compound; symmetry; method; result
CeScTe4Tl2; P2/m, monoclinic; r2SCAN+rVV10 shifted to the HSE06 gap; "calculated onset–gap separation (E_onset − E_gap) 0.88 eV; E_onset (direct absorption, α = 10/μm) 2.27 eV; optical absorption coefficient for vertical transitions at a wavelength of 589 nm 6.7 per μm; limiting efficiency of a 0.5-micrometre-thick solar cell based on the direct absorption spectrum 13.4 %"
GaRu2Y5; I4/mcm, tetragonal; r2SCAN meta-GGA; "mean Bader atomic volume of yttrium 18.7 Å³; mean Bader atomic volume of ruthenium 31.4 Å³; mean Bader atomic volume of gallium 38.7 Å³"
Cu2TeSe; R3m; r2SCAN meta-GGA; K0 68 GPa
AuKPuSe3; Cmcm, orthorhombic; r2SCAN+rVV10; effective mass of electrons 8.80 m0
C24H28Co2; P-1; r2SCAN+rVV10; "band-gap shift per unit pressure -4.4 meV/GPa; calculated band gap volume deformation potential 0.05 eV; calculated slope of the minimum direct gap vs. ln(V/V0) 0.09 eV; bulk modulus (K) 10.9 GPa"
Fe2GeSiY; I4mm, tetragonal; r2SCAN meta-GGA; "Y 4d projected DOS at the Fermi level (states/eV per Y atom) 0.29; Fe 3d projected DOS at the Fermi level (states/eV per Fe atom) 0.33; Ge 4s projected DOS at the Fermi level (states/eV per Ge atom) 0.014; Ge 4p projected DOS at the Fermi level (states/eV per Ge atom) 0.14; Si 3p projected DOS at the Fermi level (states/eV per Si atom) 0.14"
B2HoO6Rb3; P-3m1, trigonal; r2SCAN meta-GGA; effective mass of electrons 0.55 m0
Ac2InO6Rb3; C2/m, monoclinic; r2SCAN meta-GGA; effective mass of electrons 0.39 m0